- a-InGaO (In:Ga = 1:5), O atom (bonded to 1 In and 3 Ga; to 1 In and 2 Ga without the defect; 2.57 Å from the defect) at interstitial H (charge -1; as H on metal; nearest metals Ga at 1.5 Å, Ga at 2.3 Å, Ga at 2.9 Å, Ga at 3.3 Å and In at 3.4 Å): r²SCAN (remark: such values missed their lab check; a learned potential made the glass; usually not the lowest form at this charge) ¹⁷O quadrupole coupling C_Q (eQV_zz/h) 4.48 MHz, quadrupolar asymmetry 0.08
- zinc-blende gallium(III) antimonide, vacant gallium site, N↑ − N↓ equivalent to 2 μB at q = -1 and 1 μB at q = -2: HISS (remark: the spin is unsure; such values missed their lab check) reorganization energy in charge state -1, from the optimized geometry of charge state -2 0.10 eV, Huang–Rhys factor in charge state -1, starting from the geometry of charge state -2 11, effective vibrational energy ħΩ of the charge -1 state along the -1/-2 configuration coordinate 8 meV, reorganization energy in charge state -2, from the optimized geometry of charge state -1 0.13 eV, Huang–Rhys factor in charge state -2, starting from the geometry of charge state -1 13, effective vibrational energy ħΩ of the charge -2 state along the -1/-2 configuration coordinate 10 meV
- GeH4/m-HfO2(001) (clean surface), non-dissociative adsorption, θ = 0.95 nm⁻²: r2SCAN+rVV10 (remark: the surface is metastable, as it has a lower form; at best metastable, as a reacted form is lower in r2SCAN+rVV10) Bader charge on the adsorbate (net, positive for electron loss) 0.04 e, change in vacuum level on adsorption -0.55 eV
- W on an Al site at the Σ5 (310)[001] symmetric tilt grain boundary of θ-phase CuAl2, solute concentration at the boundary of 1 atom/0.91 nm²: RPBE (remark: not checked against measurements) free-surface minus interface segregation energy per solute atom (Rice-Wang, negative = embrittling), with the most stable site on either fracture surface 0.25 eV
- clean (111) surface of rhodium, surface Rh atom (bonded to 9 Rh, and to Ru of the adsorbate; level with the adsorbate-free surface's top heavy atom; one of 3 alike) beside intact adsorbed RuCp2, at a coverage of 1.01/nm²: RPBE ΔSCF on r2SCAN+rVV10 geometries (remark: its lab check passed, but had no case like this; partly dissociated, with a bond stretched by over 18%; at best metastable, as a reacted form is lower) Rh 3d5/2 core-level binding energy (CLBE, Fermi-level reference, aligned to one measured peak) 307.04 eV, Rh 3d5/2 binding energy shift relative to the substrate peak -0.18 eV
- wurtzite gallium mononitride [P63mc, hexagonal], lithium dopant on a gallium site complexed with an aluminum dopant on a gallium site, N↑ − N↓ equivalent to 1 μB at q = -1 and 0 μB at q = -2: r²SCAN (remark: from an extrapolated curve; such barriers missed their lab check, and real ones can be far lower) Marcus activation energy for electron capture by the defect in charge state -1 0.73 eV, classical h⁺ capture barrier (CCD curve crossing, q_initial = -2) 0.08 eV, non-radiative hole-capture barrier by Marcus theory, starting from charge state -2 0.03 eV
- gas-phase ligand exchange between MoHF5 and SiH4 to form MoH2F4 and SiH3F: ωB97M-V//ωB97X-D3(BJ) Eckart-barrier tunneling enhancement factor at the highest saddle point at 100 °C 1, Eckart-barrier tunneling enhancement factor at the highest saddle point at 200 °C 1, Eckart-barrier tunneling enhancement factor at the highest saddle point at 300 °C 1, Eckart-barrier tunneling enhancement factor at the highest saddle point at 400 °C 1
- a shorted capacitor of polar (Pca21) ZrO2 (001) between Ti-ended TiN(111) electrodes, 8 cation planes thick, rock-salt TiN strained to fit the film, abrupt single-domain model, polarization counted from cubic fluorite, with 1/2 F added for each outermost cation at its top interface, polarized toward the top interface: PBEsol on r2SCAN+rVV10 geometries (remark: not checked against measurements; includes any change in the interface's reconstruction) energy change from the stoichiometric interface (relative to F2 at 0 K, uncorrected) -4.55 eV per F added
- Cu2O [Pn-3m], Cl on O's site, net spin 1 μB at charge 0 and 0 μB at charge -1, in a metastable form at charge -1: DD-r2SCAN (remark: it has rearranged away from the named sites; one charge is never the lowest (negative U); such values missed their lab check) reorganization energy in charge state 0, from the optimized geometry of charge state -1 0.28 eV, Huang–Rhys factor in charge state 0, starting from the geometry of charge state -1 22, effective vibrational energy ħΩ of the charge 0 state along the 0/-1 configuration coordinate 11 meV, reorganization energy in charge state -1, from the optimized geometry of charge state 0 0.24 eV, Huang–Rhys factor in charge state -1, starting from the geometry of charge state 0 23, effective vibrational energy ħΩ of the charge -1 state along the 0/-1 configuration coordinate 9 meV
- gaseous ZrCp2Me, name: bis(cyclopentadienyl)(methyl)zirconium: binary-encounter-Bethe (BEB) theory on G0W0 levels//ωB97X-D3(BJ) (remark: not checked against measurements) total electron ionization cross section at 8 eV 0.577 Å², total electron ionization cross section at 10 eV 1.99 Å², total electron ionization cross section at 12 eV 4.11 Å², total electron ionization cross section at 15 eV 8.17 Å², total electron ionization cross section at 20 eV 15.3 Å², total electron ionization cross section at 30 eV 25.3 Å²
- α-quartz SiO2(0001) with 9.7 geminal silanols per nm², C atom (bonded to 2 H, and to O and Si of the surface) of intact adsorbed CH2, coverage 0.70 per nm²: r2SCAN on r2SCAN+rVV10 geometries (remark: at best metastable, as a reacted form is lower) initial-state Bader charge of C (no core hole) -0.23 e, atoms-in-molecules (AIM) charge on C with the core vacancy present and its charge counted -0.74 e, Bader electrons gained by the adsorbate upon core-hole creation (overestimates the charge transfer) 0.61
- F-43m InP host with hafnium incorporated at 3.12% of the indium lattice positions (6.1×10²⁰ cm⁻³), regular array of uncharged dopant atoms, r2SCAN+rVV10-optimized cell of the undoped host, spin-orbit effects omitted: r²SCAN (remark: not checked against measurements; dopant states pin the Fermi level, so the carrier count is an estimate) mag. moment/dopant 0.90 μB, local magnetization on Hf 0.37 μB, moment carried by the atoms neighbouring hafnium -0.02 μB
- gold (Au) [Fm-3m, cubic], carbon interstitial, ground-state site, C–Au coordination number 4, carbon uptake from CH4 with H2 evolution: PBEsol on rescaled r2SCAN geometries (remark: the same calculation in r2SCAN missed its lab check on heats of solution) energy of solution ΔE_sol (ZPE not included) 5.41 eV, energy of dissolution (r2SCAN ZPVE included) 4.86 eV
- CuAu-I ordered In0.5Ga0.5As [P-4m2, tetragonal], vacant indium site complexed with a silicon dopant on an indium site, alloy with ordered site occupancies, energetically preferred defect structure taken separately for each charge: HSE (remark: not checked against measurements) shift of the defect formation energy on -1.5% hydrostatic volume change, q = -1, Fermi level pinned at the valence band maximum -267 meV, shift of the defect formation energy on +1.5% hydrostatic volume change, q = -1, Fermi level pinned at the valence band maximum 240 meV, ΔE_form (-2% biaxial strain, (001) plane, q = -1, E_F at VBM) -545 meV, ΔE_form (+2% biaxial strain, (001) plane, q = -1, E_F at VBM) 394 meV, change in defect formation energy at -1% strain under uniaxial stress along [100] of the tetragonal cell for charge state -1, most favorable orientation, Fermi level at the VBM -214 meV, change in defect formation energy at +1% strain under uniaxial stress along [100] of the tetragonal cell for charge state -1, most favorable orientation, Fermi level at the VBM 29 meV
- fluorinated β-Ga2O3(010), with 11.6 F per nm², ligand transfer F* + SiF3Cl → Cl* + SiF4, which hands Cl to a top Ga atom (originally bonded to 3 F and 2 O), 1.37 nm² cell: rev-vdW-DF2//r2SCAN+rVV10 (remark: not checked against measurements; the surface is metastable, as it has a lower form) ΔE of the deepest bound state found vs. the separated reactants -1.24 eV
- Ni at the Rh(111)/Ti(0001) coincidence interface, lowest-energy site, 1 solute per 1.00 nm², 16:13 coincidence of surface cells, 13.9° rotation, Ti strained 1.6% and 1.6%: r²SCAN (remark: an idealized interface, with no sites tried inside the Ti; a lower structure may exist) shortest Ni-Ti distance from the solute 2.27 angstrom, shortest Ni-Rh distance from the solute 2.50 angstrom, atomic magnetic moment of the Ni solute, Hirshfeld partitioning 0.00 μB, V_Voronoi of the Ni solute 12.8 Å^3